First-principles data

- amorphous indium-gallium oxide (3:1 In:Ga), In atom (bonded to 5 O; 3.45 Å from the defect) (the higher in shift of 2 such) at an O vacancy with one H 3.7 Å away (charge -1; as H on metal; the missing O was bonded to 2 In and 1 Ga; the metals nearest to the vacant site are In at 2.0 Å, In at 2.0 Å, In at 3.4 Å, In at 3.4 Å and In at 3.5 Å): DFT (r2SCAN) (remark: not checked against measurements; a learned potential made the glass; metals trap two of the electrons, and in HSE06 such forms are almost never as stable as charge +1; without the cell's charged background, about 0.2 eV higher per unit of positive charge; with the core hole its sign may differ) initial-state In 1s core-level binding energy shift relative to the In average in the defect-free film -0.09 eV, initial-state In 1s core-level binding energy shift relative to the same atom in the defect-free structure -0.03 eV
- am-In2O3, In atom (bonded to 5 O; 3.89 Å from the defect) at an O vacancy (charge +2; the missing O was bonded to 4 In; nearest metals In at 2.5 Å, In at 2.5 Å, In at 2.5 Å, In at 2.7 Å and In at 3.5 Å): DFT (r2SCAN) (remark: not checked against measurements; a learned potential made the glass; without the cell's charged background, about 0.2 eV higher per unit of positive charge; with the core hole its sign may differ) initial-state In 1s core-level binding energy shift relative to the In average in the defect-free film -0.09 eV, initial-state In 1s core-level binding energy shift relative to the same atom in the defect-free structure 0.14 eV
- amorphous indium-gallium oxide (2:1 In:Ga), In atom (bonded to 6 O; 3.16 Å from the defect) at an O vacancy holding one H (charge +1; as H on metal; the missing O was bonded to 2 In and 1 Ga; nearest metals Ga at 1.9 Å, In at 2.3 Å, In at 2.6 Å, In at 3.2 Å and In at 3.4 Å): DFT (r2SCAN) (remark: not checked against measurements; a learned potential made the glass; without the cell's charged background, about 0.2 eV higher per unit of positive charge; with the core hole its sign may differ) initial-state In 1s core-level binding energy shift relative to the In average in the defect-free film 0.49 eV, initial-state In 1s core-level binding energy shift relative to the same atom in the defect-free structure 0.05 eV
- amorphous indium-zinc oxide (2:1 In:Zn), In atom (bonded to 6 O; 2.78 Å from the defect) at an O vacancy (charge +2; the missing O was bonded to 4 In; nearest metals In at 2.3 Å, In at 2.4 Å, In at 2.5 Å, In at 2.8 Å and Zn at 3.4 Å): DFT (r2SCAN) (remark: not checked against measurements; a learned potential made the glass; without the cell's charged background, about 0.2 eV higher per unit of positive charge; with the core hole its sign may differ) initial-state In 1s core-level binding energy shift relative to the In average in the defect-free film 0.27 eV, initial-state In 1s core-level binding energy shift relative to the same atom in the defect-free structure 0.07 eV
- amorphous In-Zn oxide (In:Zn = 5:1), In atom (bonded to 6 O; 3.86 Å from the defect) at an O vacancy holding one H (charge -1; as H on metal; the missing O was bonded to 3 In; nearest metals In at 1.8 Å, In at 2.1 Å, In at 2.4 Å, In at 3.4 Å and In at 3.6 Å): DFT (r2SCAN) (remark: not checked against measurements; a learned potential made the glass; it may ionize in a larger cell; metals trap two of the electrons, and in HSE06 such forms are almost never as stable as charge +1; without the cell's charged background, about 0.2 eV higher per unit of positive charge; with the core hole its sign may differ) initial-state In 1s core-level binding energy shift relative to the In average in the defect-free film -0.09 eV, initial-state In 1s core-level binding energy shift relative to the same atom in the defect-free structure -0.10 eV